Q: What does r2SCAN give for LiGe2N3 in Cmc21?
A: The average self-force constant of Li is 69 N/m, the average self-force constant of Ge is 463 N/m and the average self-force constant of N is 331 N/m.

Task: estimate the r2SCAN+U result for cobalt palladium fluoride (CoPdF6) in R-3.
Answer: average self-force constant of Co 206 N/m, average self-force constant of Pd 719 N/m and average self-force constant of F 145 N/m